Ti6Si2B (P-62m), r2SCAN structure / HSE / specific Sharvin conductance, (0001) plane 0.715 ×10¹⁵ S/m² / specific Sharvin conductance, (101̄0) plane 0.230 ×10¹⁵ S/m² / specific Sharvin conductance, (112̄0) plane 0.239 ×10¹⁵ S/m² / specific Sharvin conductance, (101̄1) plane 0.627 ×10¹⁵ S/m²
Bi₂Nb₃S₆ (P6₃/mcm, #193), crystal structure from r2SCAN / r²SCAN + spin-orbit coupling / specific Sharvin conductance, (0001) plane 0.116 ×10¹⁵ S/m² / specific Sharvin conductance, (101̄0) plane 0.200 ×10¹⁵ S/m² / specific Sharvin conductance, (112̄0) plane 0.203 ×10¹⁵ S/m² / specific Sharvin conductance, (101̄1) plane 0.202 ×10¹⁵ S/m²